Simulation summary

| crystal | space group | case | theory | remark | result |
|---|---|---|---|---|---|
| Cs3MnO4 | I-42m | - | HSE06 | doubtful | hole effective mass mh* harmonically averaged over directions 3.213 m_0 |
| CeCs2Br6 | P-3m1 | - | PBEsol | doubtful | hole effective mass mh* harmonically averaged over directions 1.378 m_0 |
| CuCN | P6mm | -1.2% biaxial strain parallel to (11-20) | BLYP | doubtful: it relaxed to a cell whose proportions differ from the given one's by over 8% | hole effective mass mh* harmonically averaged over directions 3.089 m_0; E_strain 4.587 meV/atom; mean in-plane stress σ∥ (positive = tensile) -3.233 GPa |
| C34H20F4O2 | P-1 | at 3 GPa | PBEsol+D3(BJ) | doubtful | hole effective mass mh* harmonically averaged over directions 1.326 m_0 |
| C20H16Br2 | P-1 | +1.6% biaxial strain parallel to (001) | vdW-DF3-opt2 | - | hole effective mass mh* harmonically averaged over directions 5.142 m_0 |
| La2LuYO6 | P-3m1 | - | vdW-DF-C09 | doubtful | hole effective mass mh* harmonically averaged over directions 3.917 m_0 |
| ordered Zr0.75Ti0.25O2 | P-43m | 7.5 GPa | TM | - | hole effective mass mh* harmonically averaged over directions 2.259 m_0 |
| AuRhO2 | R-3m | +5.4% shear strain between [1-100] and [0001] | LDA | doubtful: the gap is so narrow that the bands may be inverted | hole effective mass mh* harmonically averaged over directions 2.011 m_0 |
| Mn2P2O7 | P21/c | - | r2SCAN | - | hole effective mass mh* harmonically averaged over directions 1.642 m_0; maximum site-projected spin moment 4.588 μ_B |
| CS2 | P42/mnm | at 2 GPa | HSE06+D3 | doubtful | hole effective mass mh* harmonically averaged over directions 0.762 m_0 |
| ScInLi2SSe3 | P1 | at the lattice parameters of Li2InAlSSe3 | LDA | doubtful | hole effective mass mh* harmonically averaged over directions 0.953 m_0 |
| ordered PbSe0.5Te0.5 | - | free-standing 2D crystal | PBEsol | doubtful | hole effective mass mh* harmonically averaged over directions 0.133 m_0 |
| pavonite (Bi3AgS5) | - | - | PBEsol | - | hole effective mass mh* harmonically averaged over directions 0.513 m_0 |
| TiPbO3 | Amm2 | - | GLLB-SC | - | hole effective mass mh* harmonically averaged over directions 0.554 m_0 |
| RuO4 | C2/c | - | SCAN | doubtful | hole effective mass mh* harmonically averaged over directions 4.667 m_0 |
| ZnCu2SiSSe3 | P1 | - | PBEsol | - | hole effective mass mh* harmonically averaged over directions 0.336 m_0 |